r²SCAN+rVV10 run on a free-standing (001) film of 6 cation layers cut from polar orthorhombic (Pca21) Hf0.5Zr0.5O2, polar axis c, Hf and Zr in alternate planes, 1×2 cell, with 1 × (OH⁻ added on the positive face and H⁺ added on the negative face) per 53 Å² cell (remark: not checked against measurements) finished: average bond length of OH coordinated to 2 cations on the negatively polarized surface = 2.19 angstrom, avg. Bader partial charge of OH (bound to 2 cations, negative polar surface) = -0.70 e
r²SCAN+rVV10 run on polar o-phase (Pca21) ZrO2 (111) film with 5 layers of metal ions and vacuum on both sides, polar axis c, in-plane lattice relaxed, with areas as cut, with 1 × (OH⁻ added on the positive face and H⁺ added on the negative face) per 46 Å² cell (remark: not checked against measurements) finished: average bond length of OH coordinated to 2 cations on the negatively polarized surface = 2.20 angstrom, avg. Bader partial charge of OH (bound to 2 cations, negative polar surface) = -0.71 e
r²SCAN+rVV10 run on polar o-phase (Pca21) HfO2 (111) film with 3 layers of metal ions and vacuum on both sides, polar along c, added OH⁻/H⁺ ion pairs at 1 per 45 Å² cell, anion on the positive face and cation on the negative (remark: not checked against measurements) finished: average bond length of OH coordinated to 2 cations on the negatively polarized surface = 2.19 angstrom, avg. Bader partial charge of OH (bound to 2 cations, negative polar surface) = -0.70 e